Calculated properties

DFT (PBEsol) gives ZrAlFe₄ (space group #51) (moments aligned ferromagnetically) a magnetic moment of 1.00 μ_B/atom.

PET-OMat-S+D3(BJ) (machine-learned potential) gives perovskite RbMnF₃ (space group #221) a volume per atom of 15.7 Å3/atom.